First-principles data

With r²SCAN+rVV10//rev-vdW-DF2, we obtain for NH2NH(a) → NHNH(a) + H(a) on the Ru(10-15) facet (remark: not checked against measurements) a ΔE_rxn (species adsorbed separately) of -0.61 eV.
With RPBE//rev-vdW-DF2, we obtain for CH3OH(ad) → CH2OH(ad) + H(ad) on Cp/Mo(110) (Cp precoverage 2.3 × 10¹⁴ cm⁻²) (slab area 1.75 × 10⁻¹⁴ cm² per cell) (remark: not checked against measurements) a ΔE_rxn (species adsorbed separately) of -0.16 eV.